Calculated properties

- wurtzite cadmium sulphide (P6$_{3}$mc), carbon replacing sulfur (C$_\text{S}$): DFT-HSE06 distance from the C atom to its nearest neighbour, Cd (charge -1) 2.20 Å, displacement of the C atom from the lattice site (charge -1) 0.03 Å, distance from the C atom to its nearest neighbour, Cd (charge -2) 2.14 Å, displacement of the C atom from the lattice site (charge -2) 0.02 Å